{"compound": "wurtzite copper(I) chloride", "system": "+2% uniaxial strain along [1-100]", "method": "PW91", "E_strain [meV/atom]": 0.674, "uniaxial stress (+ tensile, − compressive) [GPa]": 0.611}
{"compound": "Pt2NiCu9", "space_group": "P4/mmm", "system": "-1% biaxial strain in the (110) plane", "method": "PW91", "E_strain [meV/atom]": 1.908, "average in-plane stress (tensile positive) [GPa]": -2.521}
{"compound": "ordered Ge0.5Si2.5N4", "space_group": "No. 82", "system": "+1% biaxial strain in the (110) plane", "method": "r2SCAN", "E_strain [meV/atom]": 3.256, "average in-plane stress (tensile positive) [GPa]": 5.586}
{"compound": "Sc7InN8", "space_group": "C2/m", "system": "+0.75% uniaxial strain along [010]", "method": "PET-OMAD-S (machine-learned potential)", "E_strain [meV/atom]": 0.652, "uniaxial stress (+ tensile, − compressive) [GPa]": 2.412}
{"compound": "ordered Mg0.125Cd0.375Zn0.5O", "space_group": "No. 156", "system": "-2% biaxial strain in the (0001) plane", "method": "MACE-MPA-0 (machine-learned potential)", "E_strain [meV/atom]": 5.492, "average in-plane stress (tensile positive) [GPa]": -3.204}
{"compound": "ordered NbAs0.5P0.5", "space_group": "No. 7", "system": "+3% biaxial strain in the (001) plane", "method": "PBEsol", "E_strain [meV/atom]": 29.82, "average in-plane stress (tensile positive) [GPa]": 10.00}
{"compound": "SnCSi2O8", "space_group": "C2", "system": "-2.25% biaxial strain in the (001) plane, other dimensions held", "method": "PBE", "E_strain [meV/atom]": 3.964, "average in-plane stress (tensile positive) [GPa]": -1.814}
{"compound": "Sr6Ru2ZnO12", "space_group": "No. 12", "system": "-1.2% biaxial strain in the (001) plane", "method": "PBEsol", "E_strain [meV/atom]": 3.149, "average in-plane stress (tensile positive) [GPa]": -2.967}
{"compound": "Sn3PtS8", "space_group": "R-3m", "system": "+0.8% biaxial strain in the (0001) plane", "method": "PET-OMAD-S (machine-learned potential)", "E_strain [meV/atom]": 0.704, "average in-plane stress (tensile positive) [GPa]": 0.614}
{"compound": "AlB2N3", "space_group": "No. 186", "system": "+1% biaxial strain in the (0001) plane, other dimensions held", "method": "PBEsol", "E_strain [meV/atom]": 3.109, "average in-plane stress (tensile positive) [GPa]": 6.768}
{"compound": "InAlO3", "space_group": "No. 146", "system": "+2.25% biaxial strain in the (0001) plane", "method": "LDA", "E_strain [meV/atom]": 15.06, "average in-plane stress (tensile positive) [GPa]": 9.811}
{"compound": "alpha-LiFeO2-type lithium indium oxide", "system": "-1.5% biaxial strain in the (001) plane", "method": "MACE-MPA-0+D3(BJ) (machine-learned potential)", "E_strain [meV/atom]": 4.082, "average in-plane stress (tensile positive) [GPa]": -4.112}
{"compound": "SrCaCo2O5", "space_group": "No. 47", "system": "-0.8% biaxial strain in the (001) plane", "method": "MACE-MPA-0 (machine-learned potential)", "E_strain [meV/atom]": 1.208, "average in-plane stress (tensile positive) [GPa]": -1.960}
{"compound": "SnHf3O8", "space_group": "P3m1", "system": "+1.6% biaxial strain in the (0001) plane, other dimensions held", "method": "SevenNet-0 (machine-learned potential)", "E_strain [meV/atom]": 8.066, "average in-plane stress (tensile positive) [GPa]": 2.552}
{"compound": "Ge2Si", "space_group": "No. 119", "system": "-1% biaxial strain in the (001) plane", "method": "Tersoff (force field)", "E_strain [meV/atom]": 2.121, "average in-plane stress (tensile positive) [GPa]": -1.580}
{"compound": "Th3Si2", "space_group": "No. 127", "system": "-1% biaxial strain in the (100) plane", "method": "SevenNet-l3i5 (machine-learned potential)", "E_strain [meV/atom]": 2.131, "average in-plane stress (tensile positive) [GPa]": -1.342}
{"compound": "NbW3S8", "space_group": "No. 187", "system": "+2.4% biaxial strain in the (0001) plane", "method": "PBE+D3(BJ)", "E_strain [meV/atom]": 16.92, "average in-plane stress (tensile positive) [GPa]": 6.303}
{"compound": "wurtzite indium nitride", "space_group": "No. 186", "system": "+1% biaxial strain in the (0001) plane", "method": "PBE", "E_strain [meV/atom]": 2.079, "average in-plane stress (tensile positive) [GPa]": 2.321}
{"compound": "GeSb2Se2Te2", "system": "sheet, +2.25% uniaxial strain along a shortest lattice vector", "method": "LDA", "E_strain [meV/atom]": 2.662, "in-plane uniaxial stress (+ tensile, − compressive) [N/m]": 1.893}
{"compound": "WMoS2Se2", "space_group": "Pm", "system": "+4.5% uniaxial strain along [100]", "method": "PBE+D3(BJ)", "E_strain [meV/atom]": 21.47, "uniaxial stress (+ tensile, − compressive) [GPa]": 8.029}
{"compound": "In2PAs", "space_group": "P3m1", "system": "+2% biaxial strain in the (0001) plane", "method": "PBEsol", "E_strain [meV/atom]": 7.771, "average in-plane stress (tensile positive) [GPa]": 2.269}
{"compound": "ordered Ta0.25Nb0.75As0.25P0.75", "space_group": "No. 25", "system": "+1.5% uniaxial strain along [100]", "method": "PBEsol", "E_strain [meV/atom]": 2.722, "uniaxial stress (+ tensile, − compressive) [GPa]": 3.777}
{"compound": "Ti3NbO8", "space_group": "No. 10", "system": "-1.5% biaxial strain in the (100) plane", "method": "PBE", "E_strain [meV/atom]": 3.921, "average in-plane stress (tensile positive) [GPa]": -4.136}
{"compound": "Cs3TaO8", "space_group": "No. 121", "system": "+3% biaxial strain in the (110) plane, other dimensions held", "method": "LDA", "E_strain [meV/atom]": 5.892, "average in-plane stress (tensile positive) [GPa]": 2.069}